monoclinic Si1 Sn1 (space group Cm), tin-site antimony (site 5 of 5), 1 in 15 by vdW-DF-C09 (remark: doubtful: it includes the strain energy of another functional's geometry) → ΔE_sub 0.69 eV
monoclinic O4 Sr1 W1 (space group C2/c), tungsten-site rhenium, 1 in 4 by vdW-DF (remark: doubtful: it includes the strain energy of another functional's geometry) → ΔE_sub 3.08 eV
Mg2Al2Se5 (space group P-3m1), Zn substituting for Al, 1 in 8 by LDA (remark: doubtful: it includes the strain energy of another functional's geometry) → ΔE_sub 1.12 eV
W4MoS6Te4, P substituting for S (site 2 of 6) in a sheet, 1 in 18 by r2SCAN → ΔE_sub 1.89 eV
HfTa2Nb3C6 (space group P3m1), N substituting for C (site 5 of 6), 1 in 24 by PBEsol (remark: doubtful) → ΔE_sub -1.18 eV
Ga3AlN3P (space group R3m), O substituting for N, 1 in 12 by PBEsol (remark: doubtful: the cell isn't fully relaxed) → ΔE_sub -2.31 eV
trigonal Hg2 Se1 Te1 (space group P3m1), tellurium-site bromine (site 1 of 3), 1 in 9 by N12 → ΔE_sub -0.21 eV
Zr3O (space group R-3c), S substituting for O, 1 in 8 by MS0 (remark: doubtful: it includes the strain energy of another functional's geometry) → ΔE_sub 3.19 eV
triclinic Pb8 S1 Te7 (space group P-1), lead-site antimony (site 2 of 4), 1 in 16 by r2SCAN → ΔE_sub 1.71 eV
monoclinic Nb6C5 (space group C2/m), niobium-site cadmium (site 2 of 2), 1 in 18 by PET-MAD-S 1.6 (machine-learned potential) → ΔE_sub 4.61 eV
monoclinic As2 Cs2 In2 O1 (space group C2/m), arsenic-site tellurium, 1 in 8 by r²SCAN+SOC (remark: doubtful: it includes the strain energy of another functional's geometry) → ΔE_sub 0.12 eV
rhombohedral C5 Nb1 Ta2 Ti2 (space group R-3m), titanium-site hafnium, 1 in 8 by SevenNet-l3i5 (machine-learned potential) → ΔE_sub -0.07 eV
WRh3 (space group P63/mmc), Cu substituting for W, 1 in 6 by MACE-MPA-0 (machine-learned potential) → ΔE_sub 1.14 eV
beta-B3Si, silicon-site bismuth (site 1 of 2), 1 in 16 by BLYP (remark: doubtful: it includes the strain energy of another functional's geometry) → ΔE_sub 3.02 eV
cubic Ir1 Mo3 (space group Pm-3n), iridium-site hafnium, 1 in 8 by GAM (remark: doubtful: it includes the strain energy of another functional's geometry) → ΔE_sub 0.64 eV
rhombohedral As3 B7 P2 Sb2 (space group R3m), boron-site nickel (next to 1 As and 3 P), 1 in 28 by LDA (remark: doubtful: it includes the strain energy of another functional's geometry) → ΔE_sub 1.08 eV
L10 NbIr, iridium-site sodium, 1 in 16 by PBEsol → ΔE_sub 3.61 eV
triclinic Fr1 Sn1 Te3 (space group P-1), tin-site bismuth, 1 in 6 by r2SCAN → ΔE_sub 0.81 eV
rhombohedral Ge3 Te4 (space group R-3m), germanium-site tin (site 1 of 2), 1 in 12 by LDA (remark: doubtful: it includes the strain energy of another functional's geometry) → ΔE_sub -0.23 eV
cubic CaSiO3 perovskite (space group Pm-3m), Nb substituting for Ca, 1 in 8 by r²SCAN+D3(BJ) (remark: doubtful: the run may have ended in a false, metastable or unconverged electronic or spin state) → ΔE_sub 7.93 eV
GaAlAs2 (space group P3m1), Pb substituting for Ga (site 1 of 3), 1 in 12 by PBEsol+D3(BJ) (remark: doubtful: it includes the strain energy of another functional's geometry) → ΔE_sub 1.78 eV
orthorhombic Al1 N1 Zr3 (space group Cmcm), zirconium-site tantalum (14-fold site), 1 in 18 by HSE06 → ΔE_sub 0.77 eV
cubic HgF2, mercury-site indium, 1 in 16 by r2SCAN → ΔE_sub -4.13 eV
laitakarite (Bi4Se3), bismuth-site scandium (6-fold site), 1 in 16 by optB88-vdW (remark: doubtful: it includes the strain energy of another functional's geometry) → ΔE_sub -2.92 eV